cubic diamond (Fd-3m) with 1.56% substitution of C by N (dopant density 2.8×10²¹ cm⁻³), neutral impurities periodically arranged on sites of 3m symmetry, cell dimensions from r2SCAN for the undoped crystal by r2SCAN meta-GGA (remark: not checked against measurements) → calculated band gap change due to dopant-induced lattice strain alone -0.010 eV
LuAl3 (Pm-3m, cubic) by RPBE (remark: not checked against measurements) → Schottky formation energy per f.u. (isolated vacancies) 4.47 eV, antisite pair formation energy (non-interacting defects) 3.29 eV, EFP(Al) for a non-interacting vacancy and interstitial 2.75 eV, EFP(Lu) for a non-interacting vacancy and interstitial 4.22 eV
α-quartz silica, N substituting for O neighboring an O vacancy defect, charge -1, atom: N with 2 Si at 1.62 Å, part of the defect by PBEsol ΔSCF on r²SCAN geometries (remark: such values missed their lab check) → N 1s binding energy minus that of nitrogen substituting for oxygen in charge state -1 0.02 eV
hexagonal La2O3 (P-3m1), Ti on La's site by HSE06 hybrid DFT (remark: a further charge may be stable; this method missed its lab check) → highest stable charge state 1 e
As substituting for N at the 180° domain wall on (10-10) in wurtzite GaN, IDB* zigzag wall, q = 0, 99 Å² of wall per defect by r²SCAN on r²SCAN+rVV10 geometries (remark: not checked against measurements) → defect–domain-wall binding energy (positive = attractive) 0.024 eV, unsigned energy difference of the defect between the two domains 0.000 eV
fluorine adatom on the (111) face of NiSi with both nickel and silicon in the terminating layer by rev-vdW-DF2 (remark: this method missed its lab check on binding energies) → G_ads (harmonic), 10 Pa, 200 °C -4.63 eV, G_ads (harmonic), 10 Pa, 300 °C -4.42 eV, G_ads (harmonic), 10 Pa, 400 °C -4.21 eV
amorphous In-Ga-Zn oxide (In:Ga:Zn = 1:3:6), Zn atom (bonded to 4 O; 3.64 Å from the defect) at interstitial H (charge -1; as a hydroxyl; nearest metals Ga at 2.3 Å, Zn at 2.4 Å, Zn at 2.7 Å, Zn at 2.8 Å and In at 3.0 Å) by r2SCAN meta-GGA (remark: such values missed their lab check; a learned potential made the glass; metals trap two of the electrons, and in HSE06 such forms are almost never as stable as charge +1) → QCC C_Q for Zn-67 21.0 MHz, quadrupolar asymmetry parameter ηQ 0.66
perovskite polymorph of NaTaO3, (001) film at +3% biaxial strain, space group Cc, pseudocubic axes a ≤ b by DFT (PBEsol) (remark: the same calculation in PBEsol on the r2SCAN+rVV10 structure missed its lab check) → high-frequency dielectric constant along a 4.85, high-frequency dielectric constant along b 4.85, optical permittivity ε∞ along c 5.02
zinc oxide, Pt in an interstitial position by DD-RSH-CAM (remark: a lower state may be missing; spin-orbit coupling matters here, and is left out; less sure for a partly filled d or f shell; the host's gap may be too wide; this method missed its lab check) → (2+/4+) defect level above the top of the valence band 1.58 eV, (2+/4+) defect level below the bottom of the conduction band 2.36 eV
the gas-phase ligand exchange VOCl3 + AlH3 → VH(O)Cl2 + AlH2Cl by transition-state theory with Eckart tunneling on PBE0-D3(BJ)//ωB97X-D3(BJ) (remark: not checked against measurements; in ωB97M-V at 300 °C it's limited by collisions, so only an upper bound; overstated, as the saddle lies below the reactants; the pair may be trapped as a complex) → decadic logarithm of the reaction rate constant in cm³ per molecule per second at 100 °C in the high-pressure limit -9.4, decadic logarithm of the reaction rate constant in cm³ per molecule per second at 200 °C in the high-pressure limit -9.3, decadic logarithm of the reaction rate constant in cm³ per molecule per second at 300 °C in the high-pressure limit -9.4, decadic logarithm of the reaction rate constant in cm³ per molecule per second at 400 °C in the high-pressure limit -9.6
amorphous Si3N4 with surface densities of 4.3 NH2 and 4.3 NH per nm², H2O adsorbed on a full inhibitor layer of hexafluoroacetylacetone (enol) (bound by Hhfac + NH2* → C5HO2F6* + NH3; 1.7 per nm²), surface cell area 1.16 nm² by HSE06-D3(BJ)//r²SCAN+rVV10 (remark: r2SCAN+rVV10 missed its lab check on layers' densities and losses; one patch of a glass that a learned potential made; the slab has a lower form) → energy of molecular adsorption, with negative values meaning bound -0.29 eV
PbHfO3 in the ilmenite (FeTiO3-type) structure, R-3 symmetry, under stress-free conditions by HSE06 on r²SCAN+rVV10 geometries (remark: not checked against measurements; the ilmenite-type cell's phonons weren't tested) → calculated electronic band gap 4.00 eV
amorphous In-Ga-Zn oxide (In:Ga:Zn = 3:2:1), Ga atom (bonded to 4 O at 1.79 to 1.94 Å), defect-free, quenched sample 2 by LAK on r²SCAN geometries (remark: such values missed their lab check; a learned potential made the glass) → ⁷¹Ga NMR quadrupolar coupling parameter C_Q 23.7 MHz
the gas-phase reaction Ag(dmamp) → Ag + dmamp, dmamp: 1-dimethylamino-2-methyl-2-propoxo by a collision-limit estimate on ωB97M(2)//PBE0-D3(BJ) (remark: not checked against measurements) → log10(k∞,max/s⁻¹) at 200 °C -7.9, log10(k∞,max/s⁻¹) at 300 °C -3.6, log10(k∞,max/s⁻¹) at 400 °C -0.5
amorphous Si36F8O68 representing fluorosilicate glass (SiOF) with 7 at.% F, reaction Si-F + HCl → Si-Cl + HF of one molecule with one Si-F bond, at one 1.58 Å bond picked for a low transition state, with the attacked Si bonded to F at 1.58, O at 1.60, O at 1.61 and O at 1.61 Å, and the leaving F to 1 Si, with the molecule beside it, before it reacts by r²SCAN+rVV10 (remark: the glass is a bond-switching model) → net Bader charge of the silicon atom under attack 3.28 e, AIM charge on the departing fluorine atom -0.85 e, QTAIM charge of the molecule's Cl atom -0.34 e, net atomic charge of the transferred H from Bader analysis 0.36 e
dissociative electron ionisation of an isolated AlH2Br molecule into AlH2⁺, atomic bromine and 2 outgoing electrons by CCSD(T)//ωB97X-D3(BJ) (remark: not checked against measurements) → thermochemical threshold Eth(0 K) 11.52 eV
F on Se's site in free-standing monolayer GaSe by rev-vdW-DF2 (remark: a lower bound, as the guest's own compounds aren't counted; not checked against measurements) → neutral defect formation energy (Ga-rich, F from F2 gas) -2.10 eV, neutral defect formation energy (Se-rich, F from F2 gas) -1.04 eV
CuAu-type In0.5Ga0.5As, Si substituting for Ga neighboring H in an interstitial position, In and Ga in alternate (001) planes (the real alloy is mostly random), charge 0, atom: As with 1 Ga at 2.47 Å, 2 In at 2.62 Å and 1 Si at 2.95 Å, 2.9 Å from the defect by PBEsol ΔSCF on r²SCAN geometries (remark: such values missed their lab check; one k-point can split like atoms by about 0.3 eV) → As 3d core-level shift relative to the perfect crystal -0.30 eV
bare Si(100) in the p(2×2) buckled-dimer reconstruction, reaction SiCl4 → SiCl3* + Cl*, surface cell area 1.18 nm², p = 10 Pa by transition-state theory on HSE06-D3(BJ)//r²SCAN+rVV10 (remark: r2SCAN+rVV10 missed its lab check on sticking probabilities; a lower path may exist; the path was followed in a higher electronic state; with estimated vibrations) → Arrhenius activation energy referenced to the adsorbed state at 250 °C 0.39 eV, log10 of the rate constant from the adsorbed state in s⁻¹ at 250 °C 8.9, log10 of the backward rate constant (s⁻¹) at 250 °C -9.9, log10 γ (γ = reaction probability per collision) at 250 °C -1.8
Si substituting for Ni at the coincidence interface of Si-terminated NiSi2(111) with Ta-terminated WC-type TaN(0001), one antisite atom per 0.88 nm², matched at 7:12 surface cells, rotated by 10.9°, TaN strained by -1% and -1% by RPBE (remark: not checked against measurements; an idealized interface, with no sites tried inside the TaN) → energy of the solute at its most stable segregation site minus that on a substitutional site in bulk NiSi2 -0.96 eV
rutile tin dioxide (P42/mnm, tetragonal), Re substituting for Sn by HSE06 hybrid DFT (remark: spin-orbit coupling matters here, and is left out; less sure for a partly filled d or f shell; the host's gap may be too narrow) → (2+/3+) defect level above the top of the valence band 0.33 eV, (2+/3+) defect level below the bottom of the conduction band 2.54 eV, (+/2+) defect level above the top of the valence band 1.76 eV, (+/2+) defect level below the bottom of the conduction band 1.10 eV, (0/+) defect level above the top of the valence band 2.48 eV, (0/+) defect level below the bottom of the conduction band 0.39 eV
hydrogen-passivated Ge(100)-2×1 surface with a single H on every dimer atom, surface Ge atom (bonded to 3 Ge, and to Mo of the adsorbate; level with the adsorbate-free surface's top heavy atom) beside the adsorbed product of the step Ge-H* + MoO2Cl2 → Ge-MoO2Cl* + HCl, adsorbed at a surface density of 0.78 × 10¹⁴ per cm² by r²SCAN on r²SCAN+rVV10 geometries (remark: the product may have lower forms) → initial-state Bader charge of Ge (no core hole) -0.17 e, Ge Bader charge (core-hole state, incl. hole charge) -0.49 e
pair of neutral H and B atoms in vacuum, state: lowest found, energy reference: free atoms by scalar-relativistic Hartree-Fock (remark: not checked against measurements) → interaction energy at a separation of 0.25 Å 113.8 eV, interaction energy at a separation of 0.3 Å 81.92 eV, interaction energy at a separation of 0.35 Å 59.92 eV, interaction energy at a separation of 0.4 Å 44.09 eV, interaction energy at a separation of 0.45 Å 32.42 eV, interaction energy at a separation of 0.5 Å 23.69 eV
bare (0001) surface of α-Al2O3, surface Al atom (bonded to 3 O, and to O of the adsorbate; 0.3 Å above the adsorbate-free surface's top heavy atom) beside intact adsorbed acetone, adsorbed at a surface density of 0.73 × 10¹⁴ per cm² by r²SCAN+rVV10 → Al–O bond length 1.72 Å, distance from surface Al to the bonded O atom of the adsorbate 1.87 Å